First-principles data

According to r²SCAN, the Ca-La-Mg compound Ca₃LaMg₈ in #160 has a volume of 28.3 Å^3/atom.
At the r2SCAN+rVV10 level, the barium zinc bismuth phosphide Ba₂ZnBiP in #11 shows a single-crystal elastic constant C46 of -2.1 GPa.
According to r2SCAN+rVV10, the thallium indium bromide Tl₃In₂Br₆ in #12 has a thallium 6s density of states at the Fermi energy per eV per thallium atom of 0.001, a thallium 6p density of states at the Fermi energy per eV per thallium atom of 0.007, an indium 5s density of states at the Fermi energy per eV per indium atom of 0.29, an indium 5p density of states at the Fermi energy per eV per indium atom of 0.039 and a bromine 4p density of states at the Fermi energy per eV per bromine atom of 0.060.
According to r²SCAN, Ca2MgSn in P4/mmm has an ε″ (interband, 0.5 eV) of 4.5, an ε″ (interband, 0.75 eV) of 19, an ε″ (interband, 1 eV) of 39, an ε″ (interband, 1.25 eV) of 25, an ε″ (interband, 1.5 eV) of 19 and an ε″ (interband, 2 eV) of 18.
At the r2SCAN+rVV10 level, the barium strontium vanadium sulfide BaSrVS₄ in #11 shows a magnetization of 0.064 T.
According to r²SCAN, ZrPtZn11 in C2/m has a formation energy per atom of -0.25 eV/atom.
According to r²SCAN, NiCu2Zn3 in P4/mmm has a nearest-neighbour bond length d(Ni–Zn) of 2.48 angstrom and a nearest-neighbour bond length d(Cu–Zn) of 2.56 angstrom.
According to r²SCAN, the Hf-Cu compound Hf₃Cu₅ in #123 has a calculated energy gap of 0.00 eV.
According to r2SCAN + SOC, MnSb2F8 in C2/m has a magnetic anisotropy constant K of 0.047 MJ/m³ and a magnetic anisotropy energy (MAE) of 0.047 meV per magnetic atom.
At the r²SCAN level, the Y-Ga-Al compound Y₂Ga₆Al in #164 shows a compression modulus of 81 GPa.
At the r2SCAN+U level, CrZrO4 in P1 shows a compression modulus of 206 GPa.
At the r2SCAN+rVV10 level, the potassium uranium vanadium selenide K₂U₂VSe₆ in #12 shows a principal component of the electric field gradient at the potassium site of -1.65 ×10²¹ V/m², a ηQ(K) of 0.10, a magnitude of e²qQ/h at the K site of 2.41 MHz, a highest-frequency K NQR line of 1.21 MHz, a principal component of the electric field gradient at the vanadium site of -2.02 ×10²¹ V/m² and a ηQ(V) of 0.08.